Simulation summary

We ran PBEsol on HSE06 geometries on Ca replacing Sn (CaSn) in rutile stannic oxide (space group P4₂/mnm) (charge -1, spin 1/2, about Cs symmetry, nucleus: Sn with 6 O at 2.05 to 2.07 Å, 4.72 Å from the atom with the most spin, mean of 2 alike) and found that its local spin population from Voronoi analysis is -0.001 electrons.
We ran DD-PBE0 on HSE06 geometries on Rh replacing Si (RhSi) in 4H-silicon carbide (4H polytype, charge -2, spin 3/2, on the hexagonal site of Si, about C3v symmetry, nucleus: Si with 4 C at 1.82 to 1.90 Å, 3.07 Å from the atom with the most spin, mean of 6 alike) (remark: the isotropic part lacks core polarization) and found that its isotropic hyperfine constant a(²⁹Si) is -3.29 MHz and its ²⁹Si dipolar hyperfine coupling T (A∥ = a_iso + 2T) is 0.22 MHz.
We ran RPBE-D3//r²SCAN+rVV10 on the NF₃/GaN(101̄0) adsorption system with a bare substrate (coverage 1.01 × 10¹⁴ cm⁻², molecular state) (remark: not checked against measurements; at best metastable, as a reacted form is lower in r2SCAN+rVV10) and found that its binding energy to the surface (negative if bound) is -0.15 eV.
When interstitial H near SiO₂ on polar Al₀.₂₅Ga₀.₇₅N faces (a-SiO₂/Al₀.₂₅Ga₀.₇₅N(0001̄) (N face) interface 2, 3.6 Å into the a-SiO₂, 1 O bonded at q = +1, 1 Ga bonded at q = -1) is calculated with HSE06 (remark: one site in one model), the total spin magnetisation in charge state -1 is 0.00 μ_B, the minimum bond length at the H atom (H–Ga bond), charge state -1 is 1.536 Å and the q_IAO(H), charge state -1 is -0.17 e.
We ran HSE06 on r²SCAN geometries on an O atom (bonded to 1 In and 2 Zn; 3.37 Å from the defect) at an O vacancy holding two H (charge 0; as two H on metals; the missing O was bonded to 1 In and 2 Zn; nearest metals Zn at 1.9 Å, In at 2.1 Å, Zn at 2.1 Å, Zn at 2.8 Å and Zn at 3.0 Å) in amorphous In-Ga-Zn oxide (In:Ga:Zn = 5:1:6) (remark: such values missed their lab check; a learned potential made the glass; includes a lasting rearrangement of the glass) and found that its electric quadrupole coupling constant C_Q of the O-17 nucleus is 4.40 MHz.
When Na replacing Ca adjacent to La replacing Ca (NaCa–LaCa) in calcium fluoride (space group Fm3̄m) (charge 0, atom: F with 3 Ca at 2.40 Å and 1 La at 2.41 Å, 2.4 Å from the defect) is calculated with r²SCAN ΔSCF (remark: such values missed their lab check, which had only other elements), the F 1s XPS chemical shift relative to the defect-free host is 0.50 eV, the initial-state component of the fluorine 1s XPS chemical shift, referenced to the defect-free host is 0.65 eV and the final-state relaxation contribution to the F 1s BE shift from the perfect-lattice value is -0.15 eV.
When the second Si–N cleavage intermediate of SiF₃-NHSiH₃ (SiN_x cluster model) in aqueous medium with HF as the attacking reagent (6 further explicit waters, etchant at 1 mol/L, associative path; at this point: adduct) is calculated with ωB97M-V/SMD//B3LYP-D4, the Wiberg bond order (WBO) of the silicon–nitrogen bond to the leaving group is 0.49, the IAO-derived charge of the silicon center is 2.06 e and the IAO charge q(N) of the leaving atom is -0.97 e.
When the band of the O-H stretch of hydrogen-bonded OH bonded to Al and Hf (one mode per cell) at the reacting site after the step O-H* + Hf(NMe2)4 → O-Hf(NMe2)3* + HNMe2 on AlN(101̄0) with all Al on-top sites singly occupied by OH and all N on-top sites by H (lateral cell size 0.9 nm²) is calculated with r²SCAN+rVV10 (remark: noisy force constants; the product may have lower forms), the harmonic vibrational wavenumber ν̃ is 3530 1/cm and the harmonic vibrational frequency upon H-to-D isotopic substitution is 2569 1/cm.
We ran r²SCAN+rVV10 on the ligand transfer F* + SiCl3(CH3) → Cl* + SiFCl2(CH3), which hands Cl to a top Zr atom (originally bonded to 5 F and 3 O) on fluorinated (1̄11) facet of m-ZrO₂ carrying 18.0 F per square nanometre (lateral cell area of 1.33 nm²) (remark: the starting site has a lower form; the surface is metastable, as it has a lower form) and found that its length of the Cl–Zr bond formed in the reaction, in the product geometry is 2.36 Å.
When Sr on Al's site in luzonite Ga3AlAs4 (space group P-43m) (an ordered alloy) is calculated with HSE06 (remark: a lower state may be missing; not checked against measurements), the minimum stable charge q_min is -1 e.
When V_O with added N near the a-HfO₂/a-In₃GaZn₂O₈ interface (a-In₃GaZn₂O₈ side of interface 1, d = 2.9 Å) is calculated with HISS (remark: one site in one model; includes a wider rearrangement of the stack; a lower structure may be missing; its depth differs with its charge; not checked against measurements), the nitrogen binding energy (positive when bound, relative to the free atom) for a midgap Fermi level in amorphous In₃GaZn₂O₈ is 1.72 eV.
When Mn on Ni sites at the coincidence-matched interface of N-terminated wurtzite AlN(0001̄) with NiAl(110) (most compressed Ni site, solute density 1/0.93 nm⁻², coincidence cell 8:11, twist 12.4°, ε(AlN) = 3.7%, -2.7%) is calculated with r²SCAN (remark: not checked against measurements; an idealized interface, with no sites tried inside the AlN), the segregation energy relative to a substitutional site in bulk NiAl (negative = favorable segregation) is -0.52 eV.
We ran HSE06+D3(BJ)//r²SCAN+rVV10 on a single Fe adatom on monolayer h-BN (remark: the same calculation in r2SCAN+rVV10 missed its lab check on metal adatoms) and found that its adsorption energy relative to the free atom (negative = bound) is 0.034 eV.
We ran CCSD(T)//ωB97X-D3(BJ) on SiH₂Br₂ + H₂ → SiH₃Br + HBr (gas-phase protonolysis) and found that its heat of reaction ΔH at 298 K is 74.0 kJ mol⁻¹.
When an O atom (bonded to 1 In and 2 Ga; 3.74 Å from the defect) at interstitial H (charge +1; as a hydroxyl; nearest metals Ga at 2.2 Å, In at 2.6 Å, In at 3.0 Å, Ga at 3.1 Å and In at 3.2 Å) in amorphous In-Ga-O with In:Ga = 3:1 is calculated with r²SCAN (remark: not checked against measurements; a learned potential made the glass; without the cell's charged background, about 0.2 eV higher per unit of positive charge; with the core hole its sign may differ), the initial-state O 1s core-level shift (CLS) from the mean O binding energy in the defect-free film is 0.33 eV and the initial-state ΔBE(O 1s) vs. the same atom without the defect is 0.00 eV.
When gaseous MoCl2F3 is calculated with ωB97M-V//ωB97X-D3(BJ), the ground-state spin multiplicity is 2.
When an O atom (bonded to 1 In and 2 Zn; 3.20 Å from the defect) at an O vacancy (charge 0; the missing O was bonded to 1 In and 3 Zn; nearest metals Zn at 1.8 Å, Zn at 1.9 Å, In at 2.2 Å, Zn at 2.8 Å and Zn at 3.4 Å) in amorphous In-Zn-O with In:Zn = 1:3 is calculated with r²SCAN (remark: not checked against measurements; a learned potential made the glass; with the core hole its sign may differ), the initial-state O 1s core-level shift (CLS) from the mean O binding energy in the defect-free film is -0.15 eV and the initial-state ΔBE(O 1s) vs. the same atom without the defect is 0.17 eV.
We ran rev-vdW-DF2 on Br elimination from adsorbed SiBrN(CH₃)₂ to adsorbed SiN(CH₃)₂ on Si-terminated ZrSi₂(021) (lattice axes c < a < b) (remark: not checked against measurements) and found that its energy of reaction with all species adsorbed separately is -0.86 eV.
We ran B3LYP-D4/C-PCM on the second intermediate in the aqueous cleavage of the Si-O bond of Si(NH2)2(OH)-OSiH3 (a cluster model of silicon oxynitride) by HF with HCl (3 further explicit waters, etchant at 1 mol/L, its parts already together, associative path; at this point: adduct) and found that its length of the Si–O bond to the leaving group is 1.652 Å, its new Si–F bond length is 1.688 Å and its ∠(new bond, bond to LG) is 94 degrees.
We ran r²SCAN on an O atom (bonded to 1 Ga and 3 Zn; 3.39 Å from the defect) at an O vacancy holding one H (charge -1; as H on metal; the missing O was bonded to 4 Zn; nearest metals Zn at 1.6 Å, Zn at 1.8 Å, Zn at 1.8 Å, Zn at 2.3 Å and Zn at 3.1 Å) in amorphous In-Ga-Zn oxide (In:Ga:Zn = 1:3:6) (remark: such values missed their lab check; a learned potential made the glass; metals trap two of the electrons, and in HSE06 such forms are almost never as stable as charge +1) and found that its electric quadrupole coupling constant C_Q of the O-17 nucleus is 2.57 MHz and its η_Q is 0.41.
We ran transition-state theory on r²SCAN+rVV10 on the reaction Se-Se + HBr → Se-Br + H-Se of one molecule with one Se-Se bond in amorphous GeSe2 (at one 2.35 Å bond picked as typical, with the attacked Se bonded to 1 Se and 1 Ge, and the leaving Se to 1 Se and 1 Ge at an angle of 91° to the bond) (remark: not checked against measurements; a learned potential made the glass; no tunnelling or back reaction) and found that its base-10 logarithm of the ZPE-inclusive rate prefactor in s⁻¹ at 25 °C is 12.0, its lg k at 400 °C (rate constant k in s⁻¹, reactant molecule already beside the bond) is 2.6, its base-10 logarithm of the ZPE-inclusive rate prefactor in s⁻¹ at 400 °C is 12.2, its lg k at 900 °C (rate constant k in s⁻¹, reactant molecule already beside the bond) is 6.7 and its base-10 logarithm of the ZPE-inclusive rate prefactor in s⁻¹ at 900 °C is 12.2.
We ran r²SCAN on an O vacancy holding one H (charge +1) in amorphous InGaZnO_x (In/Ga/Zn molar ratio 1/1/2) (remark: not checked against measurements; a learned potential made the glass; without the cell's charged background, about 0.2 eV higher per unit of positive charge; with the core hole its sign may differ; some sites include a lasting rearrangement of the glass) and found that its initial-state O 1s binding energy shift (averaged over O atoms within 4 Å of the defect, relative to the same atoms in the defect-free structure, mean of 24 sites) is 0.14 eV, its initial-state O 1s ⟨E_B(with defect) − E_B(without defect)⟩ over the same O atoms within 4 Å of the defect (minimum of 24 sites) is -0.03 eV and its initial-state O 1s core-level shift (CLS) in binding energy, averaged over O within a 4 Å radius of the defect versus the same atoms in the pristine host, highest among 24 defect sites is 0.29 eV.
We ran HSE06 on r²SCAN geometries on an O atom (neighbours Ga at 1.83 Å (which has 4 O), Ga at 1.90 Å (4 O), Zn at 1.98 Å (4 O); 3.75 Å from the defect) at an O vacancy (charge 0; the missing O was bonded to 2 Ga and 2 Zn; nearest metals Ga at 1.2 Å, Ga at 1.6 Å, Zn at 2.4 Å, Zn at 2.4 Å and Zn at 3.4 Å) in amorphous Ga-Zn-O with Ga:Zn = 1:1 (remark: such values missed their lab check; a learned potential made the glass) and found that its electric quadrupole coupling constant C_Q of the O-17 nucleus is 5.49 MHz and its η_Q is 0.07.
When the MoN/o-Hf₀.₅Zr₀.₅O₂/MoN stack in short circuit ((001)-oriented Pca2_1 film, Mo-terminated (0001) electrodes) (8-cation-plane slab with ordered cations, MoN in the NiAs structure epitaxially strained to the slab, atomically abrupt contacts, no domain walls, zero of polarization at cubic fluorite) is calculated with PBEsol in Quantum ESPRESSO on r²SCAN+rVV10 geometries (remark: the same calculation in HSE06 missed its lab check; the electrode is strained by up to 8.1%), the Schottky barrier for electrons Φ_Bn (P away from the contact) is 1.04 eV, the n-type SBH (polarization into the interface) is 1.96 eV, the Φ_p (P pointing away from the interface) is 3.02 eV and the hole barrier Φ_h at the interface with positive bound polarization charge is 2.10 eV.